Calculations on GeBiSbTe4 in R3m, #160 with rev-vdW-DF2 yield a volume per atom of 31.9 Å3/atom.